DFT results

## reaction CO* → C* + O* on Si-terminated CoSi2(111) precovered with 16.1 Si per nm², in-plane cell area 1.12 nm²
optB88-vdW//rev-vdW-DF2 results
remark: not checked against measurements; the surface itself rearranges
ΔEr (each adsorbed species calculated separately): -0.12 eV

## loss of one H from SiH₃OC(CH₃)(CHC(CH₃)(O))* to form SiH₂OC(CH₃)(CHC(CH₃)(O))* and H* on rhodium (211)
r2SCAN+rVV10//rev-vdW-DF2 results
remark: not checked against measurements; a lower, chelated state may have been missed; the slab's lower magnetic state isn't used
ΔEr (each adsorbed species calculated separately): -2.23 eV

## conversion of TaI₂* + H* to TaI* + HI* on the N termination of ε-TaN(101̄1)
rev-vdW-DF2 results
remark: this method puts whole depositions too far uphill
ΔEr (each adsorbed species calculated separately): 2.38 eV

## dried non-crystalline SiO₂ featuring exposed, strained Si sites and free OH groups at an areal density of 1.4 nm⁻², reaction SiCl4 → SiCl3* + Cl*, A = 1.45 nm² per cell
HSE06-D3(BJ)//r2SCAN+rVV10 results
remark: not checked against measurements; one patch of a glass that a learned potential made; the slab has a lower form
ΔE_rxn (separated reactants → adsorbed products): -3.54 eV

## bare Si₀.₅Ge₀.₅(001)-2×1 surface, epitaxially strained to silicon (−2.0%), reaction B (adatom) + Si (top layer) → B (top layer) + Si (adatom) (an adatom's exchange into the top layer), A = 2.36 nm² per surface cell
RPBE//r2SCAN+rVV10 results
remark: not checked against measurements; one random arrangement of the alloy
energy change of the reaction: -0.50 eV
reaction energy into the product at the optimal site identified: -0.67 eV

## Langmuir–Hinshelwood step EtCp_ad + O_ad → cyclo[C(CH₂CH₂)CHCHCHCH]_ad + OH_ad on Ru(101̄1)
optB88-vdW//rev-vdW-DF2 results
remark: not checked against measurements
ΔEr (each adsorbed species calculated separately): 0.32 eV

## hydrogenated amorphous silicon carbonitride (a-SiCN:H, 21 at.% H, Si₄₆N₃₂C₂₆H₂₈ cell), reaction Si-C + H2O → Si-OH + H-C of one molecule with one Si-C bond, at a representative 2.08 Å Si–C bond, attacked Si coordinated by 1 H, 1 N and 2 C, leaving C by 1 H and 3 Si at 93°, 120° and 138° to the bond
r2SCAN+rVV10 results
remark: this method missed its lab check on reaction energies; the glass is a bond-switching model; other bonds change too; this glass's gap and easiest reactions may be those of defects
product-state energy with the free molecule plus empty glass as the zero of energy (negative = more stable): -1.11 eV

## the reaction C2H4* → 2 CH2* on Si-terminated TiSi(210) (axes b < c < a)
rev-vdW-DF2 results
remark: not checked against measurements
ΔEr (each adsorbed species calculated separately): -0.31 eV